{"compound": "beta-NaFeO2-type magnesium silicon nitride", "system": "(010)-oriented surface, t_film = 6.5 Å", "method": "r²SCAN", "valence band maximum below the vacuum level [eV]": 5.6}
{"compound": "ordered In0.5Ga0.5Se", "space_group": "P-3m1", "system": "2D sheet, 3 ML", "method": "PBEsol+D3(BJ)", "remark": "doubtful", "valence band maximum below the vacuum level [eV]": 5.6}